Computed values

We ran PET-OMat-S (machine-learned potential) on ordered Al0.5In0.5AuSb2 [P222, #16] and found that its formation enthalpy is 0.07 eV atom⁻¹.
When NbSe4Y [P-6m2, #187] is calculated with optB88-vdW, the formation enthalpy is -0.98 eV atom⁻¹.
We ran DFT (PBEsol) on Rh3W [P63/mmc, #194] and found that its calculated band gap Eg is 0.00 eV.
We ran DFT (PBEsol) on O6Si2Ti [C2, #5] (+1.6% axial strain in the [010] direction) and found that its atomic volume is 15.0 Å³ per atom.
When ZnO [F-43m] (+3% uniaxial strain along [111], other dimensions held) is calculated with GW (G0W0 from LDA), the calculated smallest direct gap is 2.017 eV. Experiment gives unstrained ZnO (zinc blende, F-43m) a band gap of 3.27 eV.
We ran DFT-LDA on InAlO3 [R3] (+1.5% biaxial strain in the (0001) plane) and found that its atomic volume is 10.8 Å³ per atom.
When Cs4F12PdPt [R-3m, #166] is calculated with PET-MAD-S 1.6 (machine-learned potential), the elastic stiffness coefficient c44 is 12.79 GPa.
When Ge3Si [R-3m] (+1.5% biaxial strain in the (0001) plane, other dimensions held) is calculated with PET-MAD-S 1.6 (machine-learned potential), the lowest ω_opt(Γ) (< 0 if imaginary) is 53.69 cm^-1.